DFT-LDA run on CdAu2SiSeS2Te (Cm) (remark: doubtful: it relaxed to a cell whose proportions differ from the given one's by over 8%) finished: ΔE_mix vs. Cm Au2CdSiS3Te and Cm Au2CdSiSe3Te = 2.520 meV per atom